Within r2SCAN+SOC, In1 Ru1 Sc2 (space group P4/mmm) is found to have a N(E) within ~0.2 eV of E_F of 0.318 states/eV per atom and an average Fermi velocity of 6.213 10⁵ m/s.
zinc orthosilicate phase II (at 6 GPa) was studied in r2SCAN, where its calculated electronic band gap equals 3.61 eV. As measured, Zn2SiO4 (willemite, R-3) at ambient pressure has a band gap of 5.4 eV.
Cs2CdSe2 (space group Ibam) was studied in HSE06, where its ρ_calc equals 4.524 g/cm3, its mean distance to the closest neighbouring atom equals 3.096 Å, its lattice parameter a equals 7.688 Å, its cell parameter along the b axis equals 14.54 Å, its c-axis length equals 7.041 Å and its mean Se–neighbor distance (2 nearest neighbors) equals 2.699 Å.
As1 Ba3 Cl3 (space group Pm-3m) was studied in r2SCAN, where its average volume per atom equals 38.4 Å³ per atom.
Ag2 Cl6 Zr1 (space group R-3) was studied in PBEsol (remark: doubtful), where its m_e* equals 1.42 m_0.
Hf2 Ru1 V1 (space group P4/mmm) was studied in SevenNet-l3i5 (machine-learned potential) (remark: not the ground state; without LO-TO splitting), where its highest-frequency Γ mode without LO–TO splitting equals 216 1/cm.
Within HSE06, Ag1 La1 Si1 (space group I41md) (+1.2% biaxial strain in the (001) plane) is found to have a N(E) within ~0.2 eV of E_F of 0.547 states/eV per atom, a strain-induced change in total energy of 3.076 meV/atom and a mean in-plane stress (negative in compression) of 1.622 GPa.
Within PBEsol, Al1 Ti2 (space group Immm) is found to have an average volume per atom of 16.1 Å³ per atom.